First-principles data

At the DFT (PBEsol) level, HfFe2Pd9 (space group #123) (+2% equibiaxial strain in (110), other strain components zero) shows a ⟨dNN⟩ of 2.740 Å, a shortest Fe–X distance (X in the first shell) of 2.732 Å and a longest Fe bond length in the first coordination shell of 2.799 Å. At the hybrid DFT (HSE06) level, W2Co2NiRh (space group #5) ((001)-plane biaxial strain: +0.8%) shows an average volume per atom of 12.6 A^3/atom. According to DFT (PBEsol), YGaO3 (space group #221) (remark: without LO-TO splitting) has a highest phonon wavenumber at q = 0 (without LO–TO splitting) of 739 cm-1. According to PBEsol+DMFT, FeCo3Si2 (space group #12) (10 GPa) has a long-time d-shell moment in the paramagnet (maximum over sites) of 2.062 μB and a max. d-shell μ_inst of 2.398 μB. According to PET-MAD-S 1.6 (machine-learned potential), vacancy-ordered double perovskite Cs2TeBr6 (+1.5% uniaxial deformation along [001]) has an energy relative to the unstrained structure of 0.277 meV/atom and a uniaxial stress (tension positive) of 0.186 GPa. At the DFT (r2SCAN) level, Cs2PbZn2S4 (space group #12) ((001)-plane biaxial strain: +0.8%) shows an effective mass of electrons of 0.50 m0. According to DFT (r2SCAN), Co2As (space group I4/mmm) has a mass density of 8.466 g/cm³, a ⟨dNN⟩ of 2.307 Å, a lattice parameter a of 3.767 Å, a length of lattice vector c of 5.331 Å and an average distance from the As site to its 6 nearest neighbors of 2.307 Å. When Co2As (phase not stated) is measured, the density is 8.28 g/cm³. At the DFT (r2SCAN) level, Pb2Hg3S4Se (space group #160) (remark: doubtful: the gap is so narrow that the bands may be crossed or inverted) shows a computed Eg of 0.08 eV. According to DFT (PBEsol), Ag7Ni (space group #12) (remark: without LO-TO splitting) has a highest phonon wavenumber at q = 0 (without LO–TO splitting) of 207 cm-1. According to hybrid DFT (HSE06), YAl2GaN4 (space group Cmmm) (on the lattice of ScAl2GaN4) has a computed minimum direct band gap of 3.529 eV. According to DFT (LDA), Co3CuAl4 (space group #10) (+1.2% uniaxial deformation along [001]) has an average DOS within approximately ±0.2 eV of the Fermi level of 0.532 states/eV per atom. According to DFT (PBEsol), Al5MoRh4 (space group #123) has a magnetization M of 0.06 Bohr magnetons per atom.